{"formula": "Ir", "sg": "Fm-3m, no. 225", "case": "random distribution of F on the Ir sublattice, concentration of 5.8 per 100 host sites", "xc": "DFT-PBEsol", "remark": "many defects may have changed form on relaxing", "density of states at the Fermi level [states/(eV atom)]": 0.92}
{"formula": "AlRu", "sg": "Pm-3m, no. 221", "case": "isolated 4.01 nm thick (110) slab, thickness of 19 atomic planes", "xc": "PBEsol + non-self-consistent spin-orbit coupling on rescaled r2SCAN geometries", "remark": "a slightly lower magnetic state may exist", "density of states at the Fermi level [states/(eV atom)]": 0.829}
{"formula": "Al", "sg": "Fm-3m, no. 225", "case": "random distribution of F on the Al sublattice, concentration of 5.8 per 100 host sites", "xc": "LDA on PBEsol geometries", "remark": "many defects may have changed form on relaxing", "density of states at the Fermi level [states/(eV atom)]": 0.38}
{"formula": "CuAl2", "sg": "I4/mcm", "case": "randomly placed Ru atoms on Cu sites, 2.9 per 100 lattice sites, or 9% of the Cu sites", "xc": "r2SCAN on PBEsol geometries", "density of states at the Fermi level [states/(eV atom)]": 0.32}
{"formula": "NiSi2", "sg": "Fm-3m, no. 225", "case": "random distribution of F on the Si sublattice, Si-site fraction 9%, overall site fraction 5.8/100", "xc": "r2SCAN on PBEsol geometries", "remark": "many defects may have changed form on relaxing; not fully relaxed", "density of states at the Fermi level [states/(eV atom)]": 0.22}
{"formula": "IrAl3", "sg": "P6_3/mmc, no. 194", "case": "isolated 0.46 nm thick (10-10) slab, 4 atomic planes, top and bottom surfaces terminated by aluminum", "xc": "PBEsol on rescaled r2SCAN geometries", "remark": "partly reconstructed from the ideal cut", "density of states at the Fermi level [states/(eV atom)]": 0.425}
{"formula": "W", "sg": "Im-3m, no. 229", "case": "random distribution of Ar on the W sublattice, concentration of 3.0 per 100 host sites", "xc": "DFT-PBEsol", "density of states at the Fermi level [states/(eV atom)]": 0.46}
{"formula": "Mo", "sg": "Im-3m", "case": "randomly placed Cu atoms on Mo sites, 3.0 per 100 lattice sites", "xc": "LDA on PBEsol geometries", "density of states at the Fermi level [states/(eV atom)]": 0.59}